First-principles data

harmonic transition-state theory on optB88-vdW//rev-vdW-DF2 run on dissociation of adsorbed MoO₂Br₂ into adsorbed MoO₂Br and Br on Mo(110) (remark: the same calculation in rev-vdW-DF2 missed its lab check on barriers; it probably has a faster way to split) finished: log10 of the forward rate constant in s⁻¹ at 200 °C = 9.7, log10 of the forward rate constant in s⁻¹ at 300 °C = 10.2, log10 of the forward rate constant in s⁻¹ at 400 °C = 10.5, 300 °C reverse rate constant per site at unit coverages, log10(k/s⁻¹) = 8.0, log10 of the reaction probability per gas-surface collision at 300 °C = 0.0
harmonic transition-state theory on RPBE//rev-vdW-DF2 run on loss of one H atom from adsorbed H₂O to the Ru(0001) surface, leaving OH* and H*, at an oxygen precoverage of 11.8 atoms per nm², slab area 1.02 × 10⁻¹⁴ cm² per cell (remark: the layer rearranges into a higher form than its reference, and a lower one may exist) finished: log10 of the forward rate constant in s⁻¹ at 200 °C = -1.9, log10 of the forward rate constant in s⁻¹ at 300 °C = 0.7, log10 of the forward rate constant in s⁻¹ at 400 °C = 2.5
harmonic transition-state theory on optB88-vdW//rev-vdW-DF2 run on elementary step CHCHCHCCHCHO* + O* → CHCHCHCCHCO* + OH* on Ir(111) (remark: the same calculation in rev-vdW-DF2 missed its lab check on barriers) finished: common logarithm of the rate constant of the forward reaction in s⁻¹ per site, at 200 °C and unit coverages = -4.4, common logarithm of the rate constant of the forward reaction in s⁻¹ per site, at 300 °C and unit coverages = -1.4, common logarithm of the rate constant of the forward reaction in s⁻¹ per site, at 400 °C and unit coverages = 0.8, 300 °C reverse rate constant per site at unit coverages, log10(k/s⁻¹) = -2.7
harmonic transition-state theory on r2SCAN+rVV10//rev-vdW-DF2 run on reaction H2* + Cl* → HCl* + H* on Si-terminated C54-TiSi2(111) (remark: the same calculation in rev-vdW-DF2 missed its lab check on barriers; DFT didn't follow the whole path) finished: common logarithm of the rate constant of the forward reaction in s⁻¹ per site, at 200 °C and unit coverages = 0.3, common logarithm of the rate constant of the forward reaction in s⁻¹ per site, at 300 °C and unit coverages = 1.9, common logarithm of the rate constant of the forward reaction in s⁻¹ per site, at 400 °C and unit coverages = 3.0, 300 °C reverse rate constant per site at unit coverages, log10(k/s⁻¹) = 9.0